Computed values

According to rev-vdW-DF2, the reaction Si3H8* → SiH3SiH2* + SiH3* on Si-terminated IrSi(011) (axes b < a < c) precovered with 4.4 PF3 per nm² (1.57 nm² cell) (remark: this method missed its lab check on clean surfaces' barriers; it binds differently on the clean surface; the clean surface's value is doubtful; further bonds break past the saddle) has a ΔE$_a$,app (covered − clean), with gas-phase reference states of 1.94 eV.